At the r2SCAN on r2SCAN+rVV10 geometries level, the reaction Si-O + H2 → Si-H + H-O of one molecule with one Si-O bond in H-containing amorphous SiOCN (11 at.% H, simulated as Si₄₀O₄₀N₁₈C₁₀H₁₄) (one representative site, d(Si–O) = 1.62 Å, ∠Si–O–Si = 120°, attacked Si bound to 3 O + 1 N, leaving O to 2 Si) (remark: the same calculation in r2SCAN+rVV10 missed its lab check on reaction energies; the glass is a bond-switching model; the attacked bond doesn't fully break) shows a ΔrE relative to the infinitely separated molecule and glass, negative if exoergic of 1.78 eV.
At the LAK + Landauer transport level, Mo occupying Al sites at a symmetric tilt boundary in CsCl-type RuAl (Σ = 5, boundary plane (310), tilt axis [001]) (solute concentration per unit boundary area: 3.55 nm⁻²) (remark: the same calculation in r2SCAN missed its lab check on pure metals' clean boundaries; the solute hardly binds there; the solute's site lies off the boundary plane; may not be converged) shows a change in specific resistance relative to the clean grain boundary of 0.13 fΩ m², an areal resistance of 2.70 fΩ m², a mean electron reflection probability of 77.9 % and a conductance per area from the Landauer formula of 0.2880 ×10¹⁵ S/m².
According to RPBE//rev-vdW-DF2, CH₂CCHCCH adsorbed on the (010) surface of NiSi with mixed Ni/Si termination (lattice parameters b < a < c) (remark: the same calculation in rev-vdW-DF2 missed its lab check) has an adsorption energy, with more negative values meaning stronger binding of -3.07 eV and a formation energy relative to CH₄(g) and H₂(g) of 6.57 eV.
At the r2SCAN meta-GGA level, a Zn atom (bonded to 3 O and 1 H; to 4 O without the defect; 1.72 Å from the defect) at an O vacancy holding two H (charge 0; as two H on metals; the missing O was bonded to 1 In, 1 Ga and 1 Zn; nearest metals Zn at 1.9 Å, Ga at 1.9 Å, In at 2.3 Å, Zn at 3.4 Å and Zn at 3.5 Å) in amorphous indium gallium zinc oxide with an atomic ratio of In:Ga:Zn = 5:1:6 (remark: not checked against measurements; a learned potential made the glass; with the core hole its sign may differ) shows an initial-state chemical shift of the Zn 1s binding energy from its mean in the defect-free film of 0.61 eV and a Zn 1s binding energy shift without final-state effects, relative to the same atom in the absence of the defect of 0.65 eV.